Computed values

Within r2SCAN meta-GGA, a substitutional boron impurity at the oxygen site (B<sub>O</sub>) in Zr<sub>3</sub>O (R-3c) (substituted fraction x = 1/8) is found to have a density of states within about 0.4 eV of the Fermi energy of 0.615 states/eV per atom.
Ni3Au4 (I4/mmm) was studied in r2SCAN meta-GGA, where its density of states within about 0.4 eV of the Fermi energy equals 0.861 states/eV per atom, its spin polarization near E<sub>F</sub> equals -3.66 % and its largest on-site spin moment equals 0.745 Bohr magnetons.
Within r2SCAN meta-GGA, a substitutional antimony impurity at the tin site (Sb<sub>Sn</sub>) in SrMg<sub>6</sub>Sn<sub>2</sub> (P4/mmm) (substituted fraction x = 1/8) (remark: doubtful) is found to have a density of states within about 0.4 eV of the Fermi energy of 0.337 states/eV per atom.
Within WC, Nb<sub>2</sub>Mo<sub>3</sub> (R-3m) is found to have a density of states within about 0.4 eV of the Fermi energy of 0.579 states/eV per atom.
Within SOGGA11, B2 PdCu (Pm-3m) is found to have a density of states within about 0.4 eV of the Fermi energy of 1.188 states/eV per atom.
Within r2SCAN meta-GGA, ScPtNiSn (F-43m) is found to have a density of states within about 0.4 eV of the Fermi energy of 0.555 states/eV per atom.
Within WC, RuWO<sub>5</sub> (Pmma) is found to have a density of states within about 0.4 eV of the Fermi energy of 0.196 states/eV per atom.
Within DFT-LDA, a substitutional mercury impurity at the gallium site (Hg<sub>Ga</sub>) in Sr<sub>5</sub>Au<sub>2</sub>Ga (Fmmm) (substituted fraction x = 1/4) is found to have a density of states within about 0.4 eV of the Fermi energy of 0.792 states/eV per atom.
Within GGA-PBEsol, a neutral vacant strontium site (Va<sub>Sr</sub>) (8-fold site) in Sr<sub>4</sub>Mg<sub>3</sub> (P6/mmm) (42 atoms per supercell) is found to have a density of states within about 0.4 eV of the Fermi energy of 1.074 states/eV per atom.
A substitutional silicon impurity at the carbon site (Si<sub>C</sub>) (site 2 of 2) in Sc<sub>8</sub>C<sub>4</sub>N (R-3m) (25% Si substitution) was studied in GGA-PBEsol (remark: doubtful: the average over energy may be far from the value at the Fermi level itself, and can even change the other way), where its density of states within about 0.4 eV of the Fermi energy equals 0.665 states/eV per atom.
A substitutional nitrogen impurity at the carbon site (N<sub>C</sub>) (next to 6 W) in NbW<sub>2</sub>C<sub>3</sub> (P-6m2) (substituted fraction x = 1/12) was studied in r2SCAN+D3(BJ), where its density of states within about 0.4 eV of the Fermi energy equals 0.290 states/eV per atom.
Within r2SCAN meta-GGA, neutral antisite gallium on the iron sublattice (Ga<sub>Fe</sub>) in Hf<sub>2</sub>FeIr<sub>2</sub>CoGa<sub>2</sub> (P-4m2) (32 atoms per supercell) (remark: doubtful) is found to have a density of states within about 0.4 eV of the Fermi energy of 0.367 states/eV per atom, a spin polarization near E<sub>F</sub> of 26.82 %, a cell spin magnetic moment of 2.122 Bohr magnetons and a largest on-site spin moment of 2.126 Bohr magnetons.